Computed values

We ran r²SCAN+rVV10 on a top Al atom (originally bonded to 3 F and 3 O) carrying 2 CH3 (the surface has 2 F fewer) on surface-fluorinated α-Al2O3(0001), 10.2 F nm⁻² (in a rebuilt form of the surface, 1.37 nm² cell) (remark: a state may be metastable; the surface has many rebuilt forms, and lower ones may exist) and found that its outward displacement of the Al atom is 0.57 Å.